DFT results

With RPBE//rev-vdW-DF2, we obtain for F–Si bond scission of SiF* to F* + Si* over Mo(111) (remark: not checked against measurements) an energy change of the surface reaction, each species adsorbed on its own of -0.52 eV.

With r2SCAN, we obtain for Ta migration by the interstitial mechanism in Ti2N (P42/mnm) (remark: not checked against measurements) a migration energy along [110] of 1.64 eV, a migration barrier in all three dimensions of 1.75 eV, an E_sol of Ta at the highest saddle point (μ_Ta = E_bulk) of 7.32 eV, an energy of the true interstitial relative to the lowest-energy configuration, in which it occupies a host site of 0.93 eV and a diffusion barrier between interstitial sites, excluding paths that rest on a host atom's site of 0.82 eV.

Calculations on La-doped, O-deficient tetragonal Hf0.75Zr0.25O2 (P42/nmc) with La on 12.5% of cation sites and compensating vacancies on 3.12% of O sites (fully relaxed, single Hf21Zr7La4O62 SQS) with HSE06 (remark: not checked against measurements; the tetragonal cell is distorted, and is tetragonal only on average; nearer to cubic than to tetragonal) yield an average high-frequency dielectric constant ε∞ of 4.45.

With PBE0-D3(BJ)//ωB97X-D3(BJ), we obtain for the gas-phase dissociative electron attachment e⁻ + PH2(NHMe) → PH2⁻ + NHMe (remark: not checked against measurements) a thermochemical onset at 0 K of 1.80 eV.

Calculations on the Kr–Ir pair (neutral atoms, isolated) (lowest state found, a positive value means Ir is the positive end of the dipole) with scalar-relativistic r2SCAN yield a dipole moment at R = 0.35 Å of -2.56 D, a dipole moment at R = 0.4 Å of -3.93 D, a dipole moment at R = 0.45 Å of -2.13 D, a dipole moment at R = 0.5 Å of -0.19 D, a dipole moment at R = 0.6 Å of 2.13 D and a dipole moment at R = 0.7 Å of 1.89 D.

With optB88-vdW//rev-vdW-DF2, we obtain for CoAl(110) slab with Al/Co termination carrying adsorbed Al(N(CH3)3) (remark: the same calculation in rev-vdW-DF2 missed its lab check) an energy of formation from Al(s), CH4(g), NH3(g) and H2(g) of 0.52 eV.

With ωB97M-V//r2SCAN+rVV10, we obtain for the reaction O-H* + SiH3(nBu) → O-SiH2(nBu)* + H2 (SiH3(nBu) = butylsilane) on non-crystalline SiO2 with 4.1 surface OH groups per square nanometer (slab cell with a surface area of 1.45 nm²) (remark: not checked against measurements; one patch of a glass that a learned potential made; the slab has a lower form) a ΔE_rxn (separated reactants → adsorbed products) of -1.44 eV, an energy of the separated products relative to the separated reactants of -1.40 eV and an energy of desorption of the volatile product of 0.04 eV.

Calculations on the vacancy-mediated Y self-diffusion jump in YSi (#63) (migration path of 3.69 Å, initial-to-final site vector (-0.5, -0.22, -0.5) in crystal coordinates) with RPBE + a wind-force scattering model (remark: the same calculation in r2SCAN missed its lab check; its sign is often wrong in transition metals) yield a K (= Z*w·ρ, j ∥ jump direction, negative along the electron flow) of -174 μΩ·cm.

Calculations on the gas-phase dissociative electron attachment e⁻ + RuO2Br2 → RuOBr2⁻ + O with r2SCAN-D4//ωB97X-D3(BJ) (remark: not checked against measurements) yield a thermochemical onset at 0 K of 1.53 eV.

Calculations on the gas-phase dissociation TiCl2(NMe2)2⁻ → TiCl2(NMe2) + NMe2⁻ with ωB97M-V//ωB97X-D3(BJ) (remark: not checked against measurements) yield a reaction energy for dissociation at 0 K of 4.14 eV.

With PBEsol, we obtain for Sn-substituted perovskite SrTiO3 (4 Sn on Ti sites per 8 formula units) (one quasi-random cell, stress-free, space group Cc, pseudocubic axes a ≤ b ≤ c, single domain at 0 K and fixed strain) (remark: the same calculation in r2SCAN+rVV10 missed its lab check; the cell is polar, so this may be a frozen ferroelectric's response; its symmetry isn't settled; omits the quantum motion that keeps real SrTiO3 non-polar) a mean static dielectric constant ε0 of 48.7, a static dielectric constant along a of 70.8, a static permittivity εb of 37.6 and a total (ionic + electronic) dielectric constant in the c direction of 37.6.

With HSE06, we obtain for V_O with 2 added H near the a-Al2O3/a-InGa3Zn2O8 interface (0.8 Å into the a-InGa3Zn2O8 from interface 2) (remark: one site in one model) a net spin magnetic moment in charge state +2 of 0.00 μB.

With PBEsol, we obtain for gadolinium-doped wurtzite AlN (33.3% of cation sites) (biaxially strained (-1%) (0001) film, single Al32Gd16N48 SQS, coherent polarization reversal through the layered hexagonal phase) (remark: the same calculation in r2SCAN+rVV10 missed its lab check; real films switch at far lower fields) an intrinsic switching field from the maximum slope of the energy path, forward of 34.6 MV/cm and a homogeneous-switching coercive field from the path's steepest slope, backward of 34.3 MV/cm.

With r2SCAN, we obtain for interstitial ruthenium in RuSi (#221) (remark: this method missed its lab check on diffusion in compounds; a lower path may exist) a barrier height for migration of 0.65 eV and a sum of defect formation energy and migration barrier, stoichiometric crystal at 300 °C of 8.96 eV.

With r2SCAN+rVV10, we obtain for vacancy-compensated Y-doped Pca2₁ Hf0.5Zr0.5O2, Y on 6.25% of cation sites and vacancies on 1.56% of O sites ((001) film, -2% biaxial strain, Hf15Zr15Y2O63 SQS cell, single domain, axis 1 = long axis, axis 3 ∥ P (fluorite reference)) (remark: not checked against measurements) an elastic constant C11 of 437 GPa, an elastic constant C22 of 392 GPa, an elastic constant C33 of 412 GPa, an elastic constant C23 of 146 GPa, an elastic constant C13 of 142 GPa and an elastic constant C12 of 198 GPa.

With HSE06-D3(BJ)//r2SCAN+rVV10, we obtain for an inhibitor layer of butanethiol (bound by BuSH + OH* → C4H9S* + H2O) on amorphous WO3, OH coverage 4.1 nm⁻² (native WOx model) (slab cell with a surface area of 1.46 nm²) (remark: r2SCAN+rVV10 missed its lab check on layers' densities and losses; one patch of a glass that a learned potential made; the full layer is unfavourable at 200 °C and 100 Pa; this layer may not form) a reaction energy per newly adsorbed molecule as the surface density rises from 3.4 to 4.1 molecules/nm² of 0.11 eV.

With HSE06 on r2SCAN geometries, we obtain for Ge-substituted GaAs (F-43m, 3.7% Ge occupancy on the Ga site, 8.1×10²⁰ cm⁻³) (non-SOC calculation, ordered array of neutral impurities, host at its undoped r2SCAN lattice constants) (remark: not checked against measurements; the conduction band edge is ill-defined) a change in energy on doping of the lowest level arising from the conduction band edge splitting of -0.456 eV, a spectral weight of the lowest sublevel of the split CBM of 43 %, a doping-induced energy shift of the second level from the bottom of the split CB edge manifold of 0.119 eV and a spectral weight (split conduction band edge, 2nd-lowest level) of 56 %.

With rev-vdW-DF2, we obtain for the reaction CH2N* → CH2* + N* on Co(0001) a d(C–N) at the transition state for the bond being cleaved of 1.89 Å, a magnitude of the imaginary vibrational wavenumber at the saddle point, slab kept rigid of 549 cm-1, a net Bader charge of the adsorbate at the transition state of -1.01 e and a zero-point vibrational energy correction to the forward reaction barrier of -0.11 eV.

With r2SCAN+rVV10, we obtain for perovskite BaTiO3 with 1 Y for Ti and 1 F for O in 8 formula units (lowest arrangement found, stress-free, space group P1) (remark: not checked against measurements) a maximum atomic displacement of O relative to its ideal position of 0.24 Å and a maximum atomic displacement of F relative to its ideal position of 0.07 Å.

With ωB97M-V/SMD//B3LYP-D4 with no outer waters, we obtain for the aqueous equilibrium [MoO2(OH)2(H2O)] + C4H6O5 ⇌ [MoO2(C4H4O5)(H2O)2] + H2O (ligand, in any protonation state: L-malate) (remark: not checked against measurements, and ωB97M-V/SMD's mean absolute error on binding constants is 8.1 log units) a log Keq at 25 °C of 1.4 and a standard molar Gibbs energy of reaction at 25 °C of -7.9 kJ mol⁻¹.

With r2SCAN, we obtain for B on Si's site next to interstitial H in Si2N2O (Cmc21) (charge 0, atom: O with 1 H at 0.96 Å and 1 Si at 1.64 Å, 1.0 Å from the defect) a ground-state partial charge on oxygen from Bader analysis of -1.46 e and an O Bader charge variation ΔQ with respect to the perfect lattice of 0.18 e.

Calculations on an O atom (bonded to 1 In, 1 Ga and 2 Zn; 3.90 Å from the defect) at interstitial H (charge -1; as a hydroxyl; nearest metals In at 2.5 Å, Zn at 2.7 Å, In at 2.8 Å, In at 2.8 Å and In at 3.1 Å) in amorphous In-Ga-Zn oxide (In:Ga:Zn = 2:1:3) with r2SCAN (remark: not checked against measurements; a learned potential made the glass; it may ionize in a larger cell; metals trap two of the electrons, and in HSE06 such forms are almost never as stable as charge +1; includes a lasting rearrangement of the glass; without the cell's charged background, about 0.2 eV higher per unit of positive charge; with the core hole its sign may differ) yield an O 1s XPS binding energy shift (initial-state approximation) referenced to the mean of all O sites in the defect-free film of 0.00 eV and an initial-state oxygen 1s core-electron binding energy minus that of the same atom without the defect of -0.21 eV.

With r2SCAN, we obtain for a hole-induced peroxide defect (self-trapped holes, net charge +2) in amorphous In-Ga-Zn oxide of atomic ratio In:Ga:Zn = 5:1:6 (avg. of sites at the VB top, EF at the CB bottom, vs. perfect film) (remark: a learned potential made the glass; not checked against measurements, and a related check on crystals missed) an E_form, charge state +2 of 2.51 eV.

Calculations on a Si dangling bond (backed by three O) near the interface of SiO2 on Si0.75Ge0.25(001) strained to Si (3.6 Å into the amorphous SiO2 from interface 2, total charge 0, reaction: Si-Cl + H2O → Si-OH + HCl) with HSE06 + transition-state theory with a kT/h prefactor (remark: one path at one site in one model; not checked against measurements) yield a base-10 logarithm of the reverse rate constant (s⁻¹) including zero-point energy at 125 °C of -5.3 and a base-10 logarithm of the reverse rate constant (s⁻¹) including zero-point energy at 400 °C of 2.4.

With r2SCAN with HSE06 band edges, we obtain for interstitial fluorine in β-Ga2O3 (optimal growth conditions for doping, F at -2.69 eV on a chemical-potential scale where the pure element is 0) (remark: a lower state may be missing; not checked against measurements) a formation energy in the 0 charge state with the Fermi level at the valence band maximum of 3.44 eV, a formation energy in the -1 charge state with the Fermi level at the valence band maximum of 4.97 eV and a formation energy ΔEf with the Fermi level at the center of the bandgap of 2.88 eV.

Calculations on the gas-phase dissociative electron attachment e⁻ + GaMe(NMe2) → Ga(NMe2) + CH3⁻ with ωB97M-V//ωB97X-D3(BJ) (remark: not checked against measurements) yield a thermochemical onset at 0 K of 1.01 eV.

Calculations on interstitial Au in α-Al2O3 (R-3c) (net spin 0 μB at charge +1 and 1 μB at charge 0, in a metastable form at charge +1) with HISS + one-dimensional multiphonon theory with HSE06 coupling (remark: one charge is never the lowest (negative U); from an extrapolated curve; other routes probably dominate; such values missed their lab check badly, and real capture can be far faster) yield an electron-capture cross section of the +1 charge state at 300 K, direct multiphonon process of 1e-15 cm².

Calculations on an additional Mg atom in organosilicate glass (SiCOH) containing one CH3 group for every three Si (εF = Eg/2, referenced to the VBM) with r2SCAN (remark: not checked against measurements; the glass is a bond-switching model) yield a stable charge state q of 2 e.

Calculations on O-vacancy defect near the interface of an amorphous Al2O3 film on amorphous In3GaZn2O8 (distance to interface 2 = 2.8 Å, in a-In3GaZn2O8, nearest neighbors 1 × Ga, 1 × In, 1 × Zn) with HSE06 (remark: one site in one model; a metastable level; the glass itself may hold the carrier; includes a wider rearrangement of the stack; not converged with the cell's size; this method missed its lab check; includes rebonding) yield an ε_vert(+1→0) − E_VBM(a-In3GaZn2O8) of 2.86 eV, an E(q = 0, geometry of q = +1) − E(q = 0, relaxed geometry) of 0.71 eV, an ε_vert(0→+1) − E_VBM(a-In3GaZn2O8) of 1.03 eV, an E(q = +1, geometry of q = 0) − E(q = +1, relaxed geometry) of 1.11 eV and a configuration-coordinate difference ΔQ between the +1 and 0 charge states of 7.5 amu^½ Å.

With ωB97M-V//ωB97X-D3(BJ), we obtain for gaseous VO(NH2)3 (name: triamidooxovanadium) a cation energy change on optimisation from the neutral molecule's geometry of -0.41 eV and a ΔE_relax (anion, neutral geometry → anion geometry) of -0.97 eV.

With r2SCAN, we obtain for Mo on Al's site in TiAl3 (I4/mmm) (the lowest of the inequivalent sites, rich limits set by the pure elements or spontaneous vacancies, ignoring other compounds) (remark: not checked against measurements) a Mo impurity formation energy in the Ti-rich limit, referenced to bulk Mo of 0.34 eV and a Mo impurity formation energy in the Al-rich limit, referenced to bulk Mo of 0.92 eV.

With HISS, we obtain for an O vacancy holding one H in amorphous In-Zn oxide (In:Zn = 1:2) (remark: a learned potential made the glass; not checked against measurements) a spread (1σ) over sites in the reaction energy per H of H2 gas filling the vacancy, with charge 0 empty and +1 filled and the Fermi energy at the CBM of 0.39 eV and a spread (1σ) over sites in the reaction energy per H of H2 gas filling the vacancy, with charge +2 empty and +1 filled and the Fermi energy at the CBM of 0.48 eV.